First-principles data

| Formula | Symmetry | System | Theory | Result |
|---|---|---|---|---|
| double perovskite Cs₂AgInF₆ | - | - | r2SCAN+rVV10 | bulk elastic modulus 53 GPa |
| Ti₈O₁₃ | No. 148 | - | r2SCAN+U | shear modulus G 67 GPa; Young's modulus 176 GPa |
| HfWN2 | P4/mmm | - | DFT (r2SCAN) | volumetric mass density 14.93 g cm⁻³; energy above the convex hull of competing phases 467 meV/atom; cohesive energy (E_coh) 6.81 eV per atom; N(EF) 0.49 per eV per atom |
| Fe₇Al | No. 229 | - | DFT (r2SCAN) | net magnetic moment μ 2.24 μB per atom |
| ReAlGe | No. 129 | - | DFT (r2SCAN) | net magnetic moment μ 0.00 μB per atom |
| LiMn4N4 | I4/m | - | DFT (r2SCAN) | volumetric mass density 5.00 g cm⁻³; energy above the convex hull of competing phases 90 meV/atom; cohesive energy (E_coh) 4.25 eV per atom; N(EF) 0.34 per eV per atom |
| FeInF₆ | No. 148 | (112̄0) slab | r2SCAN+U | E_surf 0.81 J m⁻² |
| Cs2KSbBr6 | Fm-3m | - | diffusion Monte Carlo on cohesion (with LDA's fixed nodes) | DMC atomization energy per atom 2.83 eV per atom |